{"formula": "plasma-free ALD of Rh metal on Rh(211) by successive pulses of Rh(CH₂CHCH₂)₃, O₃ and H₂", "case": "doses: 10 Pa for 2 s then 100 Pa for 10 s then 100 Pa for 10 s, with 5 s purges", "xc": "a mean-field microkinetic model on rev-vdW-DF2 (worse than guessing on published processes)", "remark": "this model missed its lab check; every site acts as a step edge in the model; the precursor already loosens a ligand as it lands; the model has no sink for the precursor's carbon, so any that stays limits growth; self-limited growth", "net Rh growth per cycle (100 °C) [atoms/nm²]": 0.73, "net Rh growth per cycle (300 °C) [atoms/nm²]": 1.7, "net Rh growth per cycle (400 °C) [atoms/nm²]": 1.7}
{"formula": "RhSi growth on the Si-terminated (011) surface of MnP-type RhSi (lattice parameters b < a < c) by thermal ALD with RhH(PF₃)₄ first, SiHCl₃ second and H₂ third", "case": "doses: 10 Pa for 2 s then 100 Pa for 10 s then 100 Pa for 10 s, with 5 s purges", "xc": "a mean-field microkinetic model on rev-vdW-DF2 (worse than guessing on published processes)", "remark": "this model missed its lab check; growth from the precursor alone may be false; no growth of RhSi, with solid Rh2P favoured; that may be false, as this functional puts deposition too far uphill", "net Rh growth per cycle (400 °C) [atoms/nm²]": 0.11, "net Si growth per cycle (400 °C) [atoms/nm²]": 0.10}